We ran r2SCAN shifted to the HSE06 gap on orthorhombic Eu2Si5N8 (Pmn21, no. 31) and found that its refractive index n along [100] at λ = 589 nm is 2.24, its index of refraction along b at a wavelength of 589 nm is 2.16 and its refractive index along the c axis at 589 nm is 2.32.
We ran r2SCAN shifted to the HSE06 gap on Na2PO3F (P212121) and found that its refractive index n along [100] at λ = 589 nm is 1.50, its index of refraction along b at a wavelength of 589 nm is 1.47 and its refractive index along the c axis at 589 nm is 1.49.
We ran r2SCAN+rVV10 shifted to the HSE06 gap on monoclinic BiCaCsO3 (P21/m, no. 11) and found that its refractive index at 589 nm at 19° to the c axis is 1.92, its refractive index for 589 nm light polarised at an angle of 25° to the a-axis is 1.96 and its index of refraction along b at a wavelength of 589 nm is 2.16.
When monoclinic InSrKAs2 (C2/m, no. 12) is calculated with r2SCAN+rVV10 shifted to the HSE06 gap, the index of refraction along b at a wavelength of 589 nm is 3.09, the refractive index for 589 nm light polarised at an angle of 11° to the a-axis is 3.23 and the refractive index at 589 nm at 18° to the c axis is 3.29.
When monoclinic C12H24AgI3S6 (C2/m, no. 12) is calculated with r2SCAN+rVV10 shifted to the HSE06 gap, the refractive index at 589 nm at 3° to the c axis is 1.84, the index of refraction along b at a wavelength of 589 nm is 1.89 and the principal refractive index at 589 nm (axis close to the bc-plane normal) is 2.47.
When orthorhombic SnIn2O5 (Pnma, no. 62) is calculated with r2SCAN shifted to the HSE06 gap, the refractive index n along [100] at λ = 589 nm is 2.06, the index of refraction along b at a wavelength of 589 nm is 2.09 and the refractive index along the c axis at 589 nm is 2.08.
We ran r2SCAN shifted to the HSE06 gap on defect stannite Ga2ZnSe4 and found that its n_o(589 nm) is 2.87 and its refractive index along the c axis at 589 nm is 2.83.
We ran r2SCAN shifted to the HSE06 gap on lapieite (NiCuSbS3) and found that its refractive index n along [100] at λ = 589 nm is 3.94, its index of refraction along b at a wavelength of 589 nm is 4.98 and its refractive index along the c axis at 589 nm is 4.91.
When trigonal MoInO4 (P-3m1, no. 164) is calculated with r2SCAN+U shifted to the HSE06 gap, the n_o(589 nm) is 2.03 and the refractive index along the c axis at 589 nm is 2.04.
We ran r2SCAN+U shifted to the HSE06 gap on monoclinic CrPaP2O8 (C2/m, no. 12) and found that its refractive index at 589 nm at 63° to the c axis is 1.75, its index of refraction along b at a wavelength of 589 nm is 1.78 and its refractive index for 589 nm light polarised at an angle of 21° to the a-axis is 1.84.
When monoclinic InLa2Rb3S6 (C2/m, no. 12) is calculated with r2SCAN+rVV10 shifted to the HSE06 gap, the refractive index at 589 nm normal to the ab plane is 2.21, the refractive index n along [100] at λ = 589 nm is 2.38 and the index of refraction along b at a wavelength of 589 nm is 2.38.
We ran r2SCAN+rVV10 shifted to the HSE06 gap on monoclinic C7H7Br2N (P21/c, no. 14) and found that its refractive index at 589 nm at 3° to the c axis is 1.74, its index of refraction along b at a wavelength of 589 nm is 1.86 and its principal refractive index at 589 nm (axis close to the bc-plane normal) is 2.02.
When monoclinic YCeRb2S4 (P2/m, no. 10) is calculated with r2SCAN+rVV10 shifted to the HSE06 gap, the refractive index at 589 nm normal to the ab plane is 1.98, the index of refraction along b at a wavelength of 589 nm is 2.08 and the refractive index n along [100] at λ = 589 nm is 2.08.
When tetragonal PaCrSi2O8 (I-4m2, no. 119) is calculated with r2SCAN+U shifted to the HSE06 gap, the n_o(589 nm) is 2.08 and the refractive index along the c axis at 589 nm is 2.05.
We ran r2SCAN+U+rVV10 shifted to the HSE06 gap on Cs3WCl7 (P4/mbm) and found that its n_o(589 nm) is 1.89 and its refractive index along the c axis at 589 nm is 1.93.
We ran r2SCAN+rVV10 shifted to the HSE06 gap on monoclinic YLiRbCl5 (C2/c, no. 15) and found that its refractive index at 589 nm at 4° to the c axis is 1.65, its principal refractive index at 589 nm (axis close to the bc-plane normal) is 1.66 and its index of refraction along b at a wavelength of 589 nm is 1.67.